Simulation summary

DFT-LDA gives Si/C co-substituted wurtzite Al₀.₇₅Sc₀.₂₅N (8.33% of cation sites Si, 8.33% of anion sites C) (no applied stress, one SQS realization with cell contents Al₃₂Sc₁₂Si₄C₄N₄₄) (remark: the same calculation in r2SCAN+rVV10 missed its lab check) a high-frequency dielectric constant perpendicular to the c axis of 5.44 and a high-frequency dielectric constant parallel to the c axis of 5.72.
DFT-LDA gives wurtzite ZnO with Li on 8.33% of the cation sites and compensating vacancies on 4.17% of the O sites (no applied stress, one SQS realization with cell contents Zn₄₄Li₄O₄₆) (remark: the same calculation in r2SCAN+rVV10 missed its lab check) a high-frequency dielectric constant perpendicular to the c axis of 4.76 and a high-frequency dielectric constant parallel to the c axis of 4.97.
r²SCAN predicts that w-AlN:Sc with Sc at 25% of cation sites ((0001) layer biaxially strained by +3%, one Al₃₆Sc₁₂N₄₈ quasirandom cell, no configurational averaging) (remark: the same calculation in r2SCAN+rVV10 missed its lab check) has a high-frequency dielectric constant perpendicular to the c axis of 4.84 and a high-frequency dielectric constant parallel to the c axis of 5.10.
HSE gives wurtzite GaN with Mg on 12.5% of the cation sites and compensating vacancies on 4.17% of the N sites (stress-free, one quasi-random Ga42Mg6N46 cell) (remark: the same calculation in r2SCAN+rVV10 missed its lab check) a high-frequency dielectric constant perpendicular to the c axis of 5.16 and a high-frequency dielectric constant parallel to the c axis of 5.26.
HSE gives Zn and Zr co-doped wurtzite GaN (8.33% and 8.33% of cation sites, respectively) (no applied stress, one SQS realization with cell contents Ga₄₀Zn₄Zr₄N₄₈) (remark: the same calculation in r2SCAN+rVV10 missed its lab check) a high-frequency dielectric constant perpendicular to the c axis of 5.36 and a high-frequency dielectric constant parallel to the c axis of 5.55.
HSE predicts that w-Al₀.₇₅Sc₀.₂₅N:In with In at 2.08% of cation sites (no applied stress, one SQS realization with cell contents Al₃₅Sc₁₂InN₄₈) (remark: the same calculation in r2SCAN+rVV10 missed its lab check) has a high-frequency dielectric constant perpendicular to the c axis of 4.64 and a high-frequency dielectric constant parallel to the c axis of 4.84.
r2SCAN+rVV10 gives w-ZnO:Ca with Ca at 8.33% of cation sites (no applied stress, one SQS realization with cell contents Zn₄₄Ca₄O₄₈) (remark: this method missed its lab check) a high-frequency dielectric constant perpendicular to the c axis of 4.21 and a high-frequency dielectric constant parallel to the c axis of 4.26.
r²SCAN predicts that w-ZnO:Mg with Mg at 16.7% of cation sites (no applied stress, one SQS realization with cell contents Zn₄₀Mg₈O₄₈) (remark: the same calculation in r2SCAN+rVV10 missed its lab check) has a high-frequency dielectric constant perpendicular to the c axis of 3.93 and a high-frequency dielectric constant parallel to the c axis of 4.00.
GGA-PBEsol gives w-Al₀.₆₇Sc₀.₃₃N:Ga with Ga at 16.7% of cation sites ((0001) layer biaxially strained by +3%, one Al₂₄Sc₁₆Ga₈N₄₈ quasirandom cell, no configurational averaging) (remark: the same calculation in r2SCAN+rVV10 missed its lab check) a high-frequency dielectric constant perpendicular to the c axis of 5.72 and a high-frequency dielectric constant parallel to the c axis of 6.11.
r2SCAN+rVV10 predicts that Zn and Ti co-doped wurtzite AlN (16.7% and 16.7% of cation sites, respectively) ((0001) layer biaxially strained by 0%, one Al₃₂Zn₈Ti₈N₄₈ quasirandom cell, no configurational averaging) (remark: this method missed its lab check) has a high-frequency dielectric constant perpendicular to the c axis of 5.29 and a high-frequency dielectric constant parallel to the c axis of 5.59.
r2SCAN+rVV10 gives wurtzite Al0.75Sc0.25N with Y on 16.7% of the cation sites ((0001) film at -3% biaxial strain, one quasi-random Al28Sc12Y8N48 cell) (remark: this method missed its lab check) a high-frequency dielectric constant perpendicular to the c axis of 5.25 and a high-frequency dielectric constant parallel to the c axis of 5.39.
r2SCAN+rVV10 predicts that w-Al₀.₇₅Sc₀.₂₅N:Y with Y at 8.33% of cation sites ((0001) layer biaxially strained by -2%, one Al₃₂Sc₁₂Y₄N₄₈ quasirandom cell, no configurational averaging) (remark: this method missed its lab check) has a high-frequency dielectric constant perpendicular to the c axis of 5.03 and a high-frequency dielectric constant parallel to the c axis of 5.19.
HSE gives wurtzite AlN with Zn on 12.5% of the cation sites and Si on 12.5% of the cation sites (stress-free, one quasi-random Al36Zn6Si6N48 cell) (remark: the same calculation in r2SCAN+rVV10 missed its lab check) a high-frequency dielectric constant perpendicular to the c axis of 4.30 and a high-frequency dielectric constant parallel to the c axis of 4.49.
r2SCAN+rVV10 predicts that wurtzite AlN with In on 33.3% of the cation sites ((0001) film at 0% biaxial strain, one quasi-random Al32In16N48 cell) (remark: this method missed its lab check) has a high-frequency dielectric constant perpendicular to the c axis of 5.01 and a high-frequency dielectric constant parallel to the c axis of 5.23.
DFT-LDA predicts that wurtzite-type ZnO containing La at 8.33% of cation sites and charge-balancing cation vacancies at 4.17% of cation sites (no applied stress, one SQS realization with cell contents Zn₄₂La₄O₄₈) (remark: the same calculation in r2SCAN+rVV10 missed its lab check) has a high-frequency dielectric constant perpendicular to the c axis of 4.73 and a high-frequency dielectric constant parallel to the c axis of 4.86.
DFT-LDA gives w-GaN:La with La at 33.3% of cation sites ((0001) layer biaxially strained by 0%, one Ga₃₂La₁₆N₄₈ quasirandom cell, no configurational averaging) (remark: the same calculation in r2SCAN+rVV10 missed its lab check) a high-frequency dielectric constant perpendicular to the c axis of 7.54 and a high-frequency dielectric constant parallel to the c axis of 7.49.
r²SCAN gives w-GaN:Er with Er at 16.7% of cation sites (no applied stress, one SQS realization with cell contents Ga₄₀Er₈N₄₈) (remark: the same calculation in r2SCAN+rVV10 missed its lab check) a high-frequency dielectric constant perpendicular to the c axis of 5.71 and a high-frequency dielectric constant parallel to the c axis of 5.83.
GGA-PBEsol gives Be and Ti co-doped wurtzite GaN (8.33% and 8.33% of cation sites, respectively) (no applied stress, one SQS realization with cell contents Ga₄₀Be₄Ti₄N₄₈) (remark: the same calculation in r2SCAN+rVV10 missed its lab check) a high-frequency dielectric constant perpendicular to the c axis of 6.15 and a high-frequency dielectric constant parallel to the c axis of 6.46.
r²SCAN predicts that w-Ga₀.₇₅Sc₀.₂₅N:Lu with Lu at 8.33% of cation sites (no applied stress, one SQS realization with cell contents Ga₃₂Sc₁₂Lu₄N₄₈) (remark: the same calculation in r2SCAN+rVV10 missed its lab check) has a high-frequency dielectric constant perpendicular to the c axis of 5.76 and a high-frequency dielectric constant parallel to the c axis of 5.91.
GGA-PBEsol gives wurtzite AlN with Zn on 16.7% of the cation sites and Ge on 16.7% of the cation sites (stress-free, one quasi-random Al32Zn8Ge8N48 cell) (remark: the same calculation in r2SCAN+rVV10 missed its lab check) a high-frequency dielectric constant perpendicular to the c axis of 5.11 and a high-frequency dielectric constant parallel to the c axis of 5.34.
r2SCAN+rVV10 predicts that wurtzite GaN ((0001) film at 0% biaxial strain) (remark: this method missed its lab check) has a high-frequency dielectric constant perpendicular to the c axis of 5.38 and a high-frequency dielectric constant parallel to the c axis of 5.54.
GGA-PBEsol gives w-GaN:B with B at 25% of cation sites (no applied stress, one SQS realization with cell contents Ga₃₆B₁₂N₄₈) (remark: the same calculation in r2SCAN+rVV10 missed its lab check) a high-frequency dielectric constant perpendicular to the c axis of 5.71 and a high-frequency dielectric constant parallel to the c axis of 5.98.
GGA-PBEsol gives Mg and Hf co-doped wurtzite AlN (8.33% and 8.33% of cation sites, respectively) ((0001) layer biaxially strained by +2%, one Al₄₀Mg₄Hf₄N₄₈ quasirandom cell, no configurational averaging) (remark: the same calculation in r2SCAN+rVV10 missed its lab check) a high-frequency dielectric constant perpendicular to the c axis of 4.93 and a high-frequency dielectric constant parallel to the c axis of 5.24.
r2SCAN+rVV10 predicts that wurtzite-type ZnO containing 2.08 at.% substitutional sulfur on an anion basis (no applied stress or strain, modeled with a Zn₄₈O₄₇S cell) (remark: this method missed its lab check) has a high-frequency dielectric constant perpendicular to the c axis of 4.43 and a high-frequency dielectric constant parallel to the c axis of 4.50.